{"compound": "NaNb3Cl8", "space_group": "R-3m", "method": "HSE", "calculated electronic band gap [eV]": 1.75}
{"compound": "strontium iron fluoride SrFeF4", "space_group": "C2/c, monoclinic", "method": "HSE", "calculated electronic band gap [eV]": 3.84}
{"compound": "BiMgF5", "space_group": "Immm", "method": "HSE", "calculated electronic band gap [eV]": 4.84}
{"compound": "tin technetium fluoride SnTc2F8", "space_group": "C2/m, monoclinic", "method": "r2SCAN+rVV10", "calculated electronic band gap [eV]": 2.18}
{"compound": "W3O6(P2O7)", "space_group": "P21/m", "method": "HSE", "calculated electronic band gap [eV]": 0.00}
{"compound": "Ho2Si4CN6", "space_group": "P21/c, monoclinic", "method": "HSE", "remark": "4f levels left out", "calculated electronic band gap [eV]": 4.42}
{"compound": "rubidium gallium plutonium oxide Rb2GaPu3O12", "space_group": "C2/m, monoclinic", "method": "r²SCAN", "calculated electronic band gap [eV]": 0.92}
{"compound": "sodium yttrium indium oxide Na3YIn2O6", "space_group": "C2/m, monoclinic", "method": "HSE", "calculated electronic band gap [eV]": 4.05}
{"compound": "intermetallic Ba3Au2Al3", "space_group": "Cmcm, orthorhombic", "method": "r²SCAN", "calculated electronic band gap [eV]": 0.00}
{"compound": "Sr2AtO6H", "space_group": "P1, triclinic", "method": "HSE", "calculated electronic band gap [eV]": 2.90}
{"compound": "C6H12CuN6O10", "space_group": "P-1, triclinic", "method": "HSE", "calculated electronic band gap [eV]": 4.07}
{"compound": "Na6PoO6", "space_group": "R-3", "method": "HSE", "calculated electronic band gap [eV]": 2.79}
{"compound": "sodium bismuth telluride NaBiTe2", "space_group": "R-3m, rhombohedral", "method": "HSE", "calculated electronic band gap [eV]": 1.59}
{"compound": "scandium indium aluminum oxide ScIn2AlO6", "space_group": "R3, rhombohedral", "method": "HSE", "calculated electronic band gap [eV]": 4.23}
{"compound": "K2SCl6", "space_group": "Fm-3m, cubic", "method": "HSE", "calculated electronic band gap [eV]": 2.62}
{"compound": "rhombohedral Li3Fe2(PO4)3", "method": "HSE", "calculated electronic band gap [eV]": 3.70}